rhombohedral NiPtCr2O6 (R3, rhombohedral) by r²SCAN+U → computed least direct gap 2.31 eV
orthorhombic K2BaHgSb2 (Pmc2_1, orthorhombic) by PBE0 → net magnetic moment 0.00 μB/atom